{"compound": "Br in place of one Al atom 5.7 Å below the Al-terminated NiAl(100) surface", "method": "rev-vdW-DF2", "height of Br above the clean surface's top atoms [Å]": -5.65, "displacement of Br from the lattice site [Å]": 0.08, "distance from Br to the nearest Ni [Å]": 2.61, "distance from Br to the nearest Al [Å]": 2.92, "Bader charge of Br [e]": -0.47, "largest displacement of a host atom [Å]": 0.20}